compound & system & method & remark & NQCC C_Q for ¹⁷O [MHz] & quadrupolar asymmetry \\
\hline
low-density a-InGaZnO$_4$ (ρ = 4.75 g/cm³) & O atom (bonded to 3 In at 2.03 to 2.15 Å), defect-free, quenched sample 6 & r2SCAN meta-GGA & such values missed their lab check; a learned potential made the glass & 5.92 & 0.27 \\